crystal; symmetry; case; functional; remark; result
SnSb11; P3m1; Bi substituting for Sn, 1 in 4; r2SCAN+SOC; -; DOS within ~0.4 eV of EF 0.218 states/eV per atom
orthorhombic TiHfSi4; Pmma; -; DFT (r2SCAN); -; DOS within ~0.4 eV of EF 0.255 states/eV per atom
Pt4Pd4Bi; I4/mmm; -; DFT (PBEsol); -; lowest Γ-point phonon frequency excluding acoustic modes (imaginary reported as negative) 86.70 cm-1
(101)-oriented tetragonal RuBaP surface; P4/nmm; d_slab = 11.2 Å; DFT (r2SCAN); -; "average nearest-neighbor distance 2.596 Å; vertical distance between the film's topmost and bottommost nuclei 10.02 Å; closest atom–atom distance 2.285 Å"
(010)-oriented monoclinic Sn2Au2Sr surface; P2_1/m; d_slab = 9.2 Å; DFT (r2SCAN); -; DOS within ~0.2 eV of EF 0.478 states/eV per atom
monoclinic lanthanum(III) tungstate; C2/c; Ru(W) (4-fold site), substitution level 1/6; DFT (r2SCAN); -; substitutional energy 6.41 eV
CaPtCuGa2; I-4m2; neutral Cu vacancy, 25-atom cell, from the pure elements; DFT (PBEsol); -; formation energy 0.26 eV
monoclinic Cd2MgTe3; Cm; Va(Cd)[0] (site 1 of 4), 36 atoms per supercell, pure elements as reference; DFT (PBEsol); doubtful; formation energy 2.67 eV
(11-20)-oriented rhombohedral PdCoGe2Si2 surface; R3m; d_slab = 5.9 Å; hybrid DFT (HSE06); -; theoretical band-gap energy 0.00 eV
monoclinic Ga4CaO7; C2/c; vanadium atom occupying a Ga lattice site (site 2 of 2), substitution level 1/8; PBE0; -; "theoretical largest spacing between adjacent energy levels near the Fermi level 3.055 eV; theoretical highest occupied to lowest unoccupied eigenvalue gap 3.055 eV; total magnetic moment per cell 2 Bohr magnetons; maximum atom-resolved spin moment 1.556 Bohr magnetons"
LaAlTa2O8; Cm; neutral Ta vacancy (site 2 of 2), 48-atom cell; DFT (r2SCAN); -; "average outward displacement of the defect's nearest neighbors -0.135 Å; maximum host-atom displacement 1.561 Å"
CsK3Au2Sb2; Pm; neutral K vacancy (site 2 of 3), 32-atom cell; B1WC; -; "theoretical largest spacing between adjacent energy levels near the Fermi level 0.977 eV; theoretical highest occupied to lowest unoccupied eigenvalue gap 0.438 eV; total magnetic moment per cell 1 Bohr magnetons; maximum atom-resolved spin moment 0.184 Bohr magnetons"
cubic Mg4Te3Se; Pm-3m; -; M06-SX; -; median energy of optical transitions 5.549 eV
(110)-oriented tetragonal barium chromate surface; I4_1/amd; d_slab = 8.3 Å; hybrid DFT (HSE06); -; "average nearest-neighbor distance 1.811 Å; vertical distance between the film's topmost and bottommost nuclei 7.413 Å; closest atom–atom distance 1.615 Å"
ScPt5Pd2; I4/mmm; neutral Pt-on-Pd antisite, 32-atom cell; DFT (r2SCAN); -; "average outward displacement of the defect's nearest neighbors -0.001 Å; maximum host-atom displacement 0.006 Å"
orthorhombic Ga6P2As3Sb; Pmm2; Va(As)[0] (site 2 of 2), 24 atoms per supercell, pure elements as reference; PET-MAD-S 1.6 (machine-learned potential); -; formation energy 3.40 eV